First-principles data

When an O atom (bonded to 4 In at 2.08 to 2.60 Å) in indium gallium oxide (amorphous, 3 In per 1 Ga) (pristine structure from quench run 3) is calculated with r²SCAN (remark: such values missed their lab check; a learned potential made the glass), the ¹⁷O quadrupolar coupling constant C_Q is 2.83 MHz and the quadrupole asymmetry parameter η is 0.40.

We ran rev-vdW-DF2//r²SCAN+rVV10 on RuO4 adsorbed on a full inhibitor layer of benzenethiol (bound by PhSH → C6H5S* + ½ H2; 5.4 per nm²) on clean (111) surface of copper (1.48 nm² supercell) (remark: not checked against measurements; the adsorbed precursor is ionized, so this holds only at about one per cell) and found that its molecular adsorption energy, E(surface + molecule) − E(surface) − E(molecule) is -0.81 eV.

When Al(110) + 6.7 F/nm² (adsorbed on the bare surface) (0.90 nm² surface cell) is calculated with r²SCAN+rVV10 (remark: a rebuilt layer, which a real surface needn't reach; from a provisional projection), the initial-state average ICOHP of the back bonds to Al left unbroken, for surface Al that gains 1 added F neighbours is -2.07 eV and the final-state average ICOHP of the unbroken back bonds to Al of surface Al atoms having 1 added F neighbors is -2.00 eV.

When a freestanding (010) thin film (t = 1.17 nm) of orthorhombic nickel monosilicide (Pnma) (7 atomic planes, ordered array of 3.5 N adatoms per nm² on the upper surface) is calculated with r²SCAN (remark: this method missed its lab check on elements' work functions), the work function Φ averaged over both faces is 4.74 eV.

We ran rev-vdW-DF2 on CH3CCCCH3(a) → CH3CC(a) + CH3C(a) at the Al-terminated RuAl(100) surface (remark: the saddle has no imaginary mode on a rigid slab) and found that its C···C distance in the TS, breaking bond is 2.42 Å, its net adsorbate charge at the transition state from Bader analysis is -3.06 e and its ZPE correction to the forward barrier is -0.09 eV.

When the gas-phase dissociative electron attachment e⁻ + SiBr(OMe)3 → SiBr(OMe)2⁻ + OCH3 is calculated with PBE0-D3(BJ)//ωB97X-D3(BJ) (remark: not checked against measurements), the thermochemical threshold at 0 K is 2.81 eV.

When AsHBr⁻ formation by electron attachment to gas-phase AsHBr2 with loss of a neutral bromine atom is calculated with ωB97M-V//ωB97X-D3(BJ) (remark: not checked against measurements), the thermochemical threshold at 0 K is 0.89 eV.

We ran ωB97X-D3(BJ) on gaseous Ti(OMe)2⁻ (doublet, anion of: dimethoxotitanium) and found that its Hirshfeld charge on Ti is -0.19 e, its Hirshfeld charge on each methoxy ligand is -0.40 e, its Hirshfeld spin population on the Ti atom is 1.04 and its integrated Hirshfeld spin density on each methoxo ligand is -0.02.

We ran HSE06-D3(BJ)//r²SCAN+rVV10 on the etch step (*Si)(*SiH)2SiF + F2(g) → (*SiH)2SiF2 + *SiF (F2 breaking the Si-Si back bond) on Si(110) with a monolayer of H (one on each outermost Si atom) (1.25 nm² surface cell) (remark: not checked against measurements) and found that its E(product) − E(separated reactants) is -7.32 eV.

When gaseous P(NHMe)2 (name: bis(methylamido)phosphorus) is calculated with ωB97M-V//ωB97X-D3(BJ) (remark: not checked against measurements), the adiabatic ionization energy is 5.46 eV.

When a Zn atom (neighbours O at 1.90, 2.00, 2.02 and 2.11 Å; H at 1.78 Å; nearest metal Ga at 2.83 Å; 1.78 Å from the defect) at interstitial H (charge 0; as H on metal; nearest metals Zn at 1.8 Å, Zn at 1.8 Å, Zn at 2.5 Å, Zn at 2.6 Å and Ga at 2.8 Å) in low-density non-crystalline InGaZnO4 (mass density 5.53 g/cm³) is calculated with r²SCAN (remark: a learned potential made the glass; the structure isn't a minimum in HSE06; this form is never the stable one in HSE06), the s-orbital spin population in the atom's PAW sphere is -0.012 electrons, the on-site p spin magnetisation within the PAW radius is -0.005 electrons and the d-projected spin population within the atomic PAW sphere is 0.082 electrons.

When an interstitial Na atom (Na_i) in orthorhombic ordered Hf0.5Zr0.5O2 (Cmmm) is calculated with r²SCAN (remark: this charge state isn't settled), the QTAIM charge of the Na atom with the defect in the -1 charge state is 0.82 e.